Computed values

## Sc2GeO5 [Cmc21], constrained to the Sc2SiO5 lattice
r²SCAN+rVV10 results
calculated direct gap E_g,dir: 4.279 eV

## Na2Hf2O5 [C2/m], +0.75% [100] uniaxial strain
HSE06 results
calculated direct gap E_g,dir: 5.052 eV

## Ba4SiGeS4Se4 [Pm], -1.5% uniaxial strain along [010]
HSE06 results
calculated direct gap E_g,dir: 3.146 eV

## Mg3Zn2S3Se2 [R3m], constrained to the Cd3Zn2S3Se2 lattice
DD-r²SCANH results
calculated direct gap E_g,dir: 3.603 eV

## HfSiO4 [I41/amd], +3% biaxial strain in the (001) plane
HSE06 results
calculated direct gap E_g,dir: 7.126 eV

## magnesium cyanamide [R-3m], at 4 GPa
AM05 results
calculated direct gap E_g,dir: 4.768 eV

## 2H-barium nickelate [P63/mmc], biaxial ε_∥ = +2%, (0001) plane
r²SCAN50 results
calculated direct gap E_g,dir: 6.125 eV

## BaTiNb2O8 [P-3m1], +3% uniaxial strain along [11-20]
DD-r²SCANH results
calculated direct gap E_g,dir: 5.647 eV